We ran r²SCAN+rVV10 on cadmium silicon phosphide chalcopyrite and found that its density is 3.99 g/cm³, its energy above competing phases is -121 meV/atom and its cohesive energy is 3.59 eV/atom. Experimentally, CdSiP2 (I-42d) has a density of 4 g/cm³ (chalcopyrite). We ran DFT (r2SCAN) on Hf3NbCo8 in R3m and found that its density is 11.31 g/cm³, its energy above competing phases is 46 meV/atom, its cohesive energy is 5.48 eV/atom and its states at Fermi level is 0.66 per eV per atom.